aqueous half-reaction [Mn(NH3)4(H2O)2]³⁺ + e⁻ ⇌ [Mn(NH3)4(H2O)2]²⁺ by LC-ωPBE-D3(BJ)/SMD//B3LYP-D4 with no outer waters and a literature proton hydration energy (remark: the same calculation in ωB97M-V/SMD missed its lab check; the method's mean absolute error on like measurements is 0.44 V) => standard reduction potential vs SHE 1.04 V